Formula	Space group	Case	Method	Remark	Result
IrO2	P42/mnm	C migration by the interstitial mechanism, at rest C takes a site of O and pushes that atom out, in the slowest direction, within the (001) plane	PBEsol + harmonic transition-state theory on rescaled r2SCAN geometries and vibrations	not checked against measurements; most of the impurity would be trapped at vacancies, so a measured diffusivity would be lower	log₁₀ D (D in m²/s) at 100 °C -38.2; log₁₀ D (D in m²/s) at 400 °C -24.1; log₁₀ D (D in m²/s) at 800 °C -17.5; apparent activation energy of the diffusion coefficient at 400 °C 2.35 eV; log₁₀ of the diffusivity prefactor in m²/s at 400 °C -6.5
hydrogen in-diffusion at the Mo/Si-terminated tetragonal MoSi2(110) surface	-	1.9 H/nm², most stable surface site → most stable subsurface site within the top 2.15 Å, no tunneling correction	BEEF-vdW + harmonic transition-state theory on rescaled rev-vdW-DF2 geometries and vibrations	not checked against measurements	base-10 logarithm of the rate constant in s⁻¹ at 200 °C -2.6; base-10 logarithm of the rate constant in s⁻¹ at 300 °C 0.1; base-10 logarithm of the rate constant in s⁻¹ at 400 °C 1.9
gas-phase dissociation AsMe2(NHtBu) → AsMe(NHtBu) + CH3	-	-	ωB97M-V//ωB97X-D3(BJ)	not checked against measurements	BDE at 0 K 2.61 eV
elementary step N2H4* → NH2NH* + H* on Mo(321) precovered with 2.4 cyclopentadienyl groups per nm²	-	surface cell area 1.67 nm²	harmonic transition-state theory on RPBE//rev-vdW-DF2	the layer has a lower arrangement that the search missed; any barrier to entering the layer is left out	log10 of the reactive sticking coefficient at 300 °C, neglecting site blocking by the layer -3.1
RuCp2 adsorbed on bare diamond(100), with symmetric dimers (2×1)	-	non-dissociative adsorption, θ = 0.99 nm⁻²	r2SCAN+rVV10	partly dissociated, with a bond stretched by over 18%; at best metastable, as a reacted form is lower in r2SCAN+rVV10	deformation energy of the surface 3.83 eV; molecular deformation energy on adsorption 10.73 eV; interaction energy of adsorbate and substrate frozen in their adsorbed geometries -18.96 eV; non-local van der Waals contribution to the adsorption energy -1.04 eV
MgO	Fm-3m	Sc on Mg's site next to Ti on Mg's site, charge +1, spin 1, about C2v symmetry, nucleus: O with 5 Mg at 2.10 to 2.13 Å and 1 Ti at 2.13 Å, 2.13 Å from the atom with the most spin, mean of 2 alike	HSE06	-	isotropic part of the ¹⁷O hyperfine tensor 0.43 MHz; ¹⁷O dipolar hyperfine coupling T (A∥ = a_iso + 2T) -1.88 MHz; ¹⁷O NQCC 0.64 MHz; EFG asymmetry parameter η 0.61; ∫(ρ↑ − ρ↓) dV over the atom's Voronoi cell 0.032 electrons; Np↑ − Np↓ in the atom's PAW sphere 0.006 electrons
orthorhombic HfO2	Pca21, no. 29	pair made of a N substitutional on O and a Sc substitutional on Hf (N_O–Sc_Hf), C1-symmetric defect at the 3-fold O site, q = +2	r2SCAN	-	interatomic distance d_N–O from the defect N, averaged over 2 adjacent O atoms 1.468 Å; total spin moment m_spin 0 μ_B
Si0.5Ge0.5(100), with OH on each dimer's Si and H on its Ge, on alternate sides of the row	-	F atom (in C5H2F6O2; bonded to C; one of 6 alike) of reacted hexafluoroacetylacetone (enol) (inserted into a surface Ge-Si bond), coverage 0.82 per nm²	HSE06 ΔSCF on r2SCAN+rVV10 geometries	its lab check passed, but had no case like this; one random arrangement of the alloy; other products may be lower	BE(F 1s) relative to E_vac of the surface prior to adsorption (single-line experimental calibration) 692.41 eV